We ran HSE06 ΔSCF on r²SCAN+rVV10 geometries on a surface Zn atom (bonded to 3 O, and to C of the adsorbate; 1.6 Å below the adsorbate-free surface's top heavy atom) beside intact adsorbed InEt3 on pristine am-InGaZnO4 surface (surface coverage 0.86 nm⁻²) (remark: its lab check passed, but had no case like this; one small patch, and a learned potential made the glass; at best metastable, as a reacted form is lower) and found that its ΔBE(Zn 2p3/2) vs. the substrate peak is 0.15 eV. When a surface Zn atom (bonded to 2 F and O, and to Cl of the adsorbate; 1.4 Å below the adsorbate-free surface's top heavy atom) beside reacted HfCl4 (split into Cl3Hf (on F, O and Zn) and Cl (on Zn)) on fluorinated wurtzite ZnO(10-10), with 11.9 F per nm² (coverage 0.75 per nm²) is calculated with r²SCAN ΔSCF on r²SCAN+rVV10 geometries (remark: its lab check passed, but had no case like this; the surface is metastable, as it has a lower form; other products may be lower), the ΔBE(Zn 2p3/2) vs. the substrate peak is 1.23 eV, the Zn 2p3/2 CLS in the initial-state approximation, relative to the substrate peak is 0.66 eV and the final-state term of ΔE_B(Zn 2p3/2) relative to the substrate peak is 0.57 eV.